polar o-phase (Pca21) ZrO₂ (001) film with 6 layers of metal ions and vacuum on both sides, polar axis c, at -3% biaxial strain, with 1 × (OH⁻ added on the positive face and H⁺ added on the negative face) per 25 Å² cell | HSE06 on r2SCAN+rVV10 geometries (remark: not checked against measurements) | surface energy (mean of both faces, relative to the equally strained crystal and free H2O at 0 K): 1.17 J/m2 | energy relative to the bulk monoclinic (P21/c) phase without strain and free H2O at 0 K: 453.8 meV per cation | energy of the equally strained crystal that it was cut from relative to the bulk monoclinic (P21/c) phase without strain: 147.8 meV per cation
free-standing (1̄01) slab of monoclinic (P21/c) HfO₂ with 8 cation layers, in-plane lattice relaxed, with areas as cut, bare | r2SCAN on r2SCAN+rVV10 geometries (remark: not checked against measurements) | surface energy (mean of both faces): 1.54 J/m2 | energy relative to the bulk monoclinic (P21/c) phase: 417.7 meV per cation | magnitude of the difference between its faces' vacuum levels: 0.00 eV
free-standing (100) slab of monoclinic (P21/c) Hf₀.₅Zr₀.₅O₂ with 6 cation layers, Hf and Zr in alternate planes, at +3% biaxial strain, bare | r2SCAN on r2SCAN+rVV10 geometries (remark: not checked against measurements) | surface energy (mean of both faces, relative to the equally strained crystal): 1.72 J/m2 | energy relative to the bulk monoclinic (P21/c) phase without strain: 583.2 meV per cation | energy of the equally strained crystal that it was cut from relative to the bulk monoclinic (P21/c) phase without strain: 62.8 meV per cation | magnitude of the difference between its faces' vacuum levels: 0.00 eV